Task: estimate the hybrid DFT (HSE06) result for a neutral Cl vacancy in rorisite (CaFCl) (P4/nmm) (48-atom cell).
Answer: mean outward shift of the defect site's first shell of neighbours -0.030 Å and largest shift of a host atom 0.067 Å

Q: What does r2SCAN+rVV10 give for a (110)-oriented CuPt4Co3 surface (P4/mmm) (slab thickness = 5.7 Å)?
A: The magnetic moment is 1.03 μB per atom.